Computed values

In(101)/InGaO3(0001) interface
functional: r2SCAN+rVV10
minimum interfacial distance: 2.24 Å
interface dipole potential step ΔV: -1.22 eV

ZnWO4(010)/SiC2N4(100) interface
functional: r2SCAN+rVV10
minimum interfacial distance: 1.71 Å

In(001)/CdTe(100) interface
functional: r2SCAN+rVV10
minimum interfacial distance: 3.04 Å
interface dipole potential step ΔV: -0.517 eV

P63/mmc Zn(0001) on Fd-3m C(111)
functional: r2SCAN+rVV10
minimum interfacial distance: 2.11 Å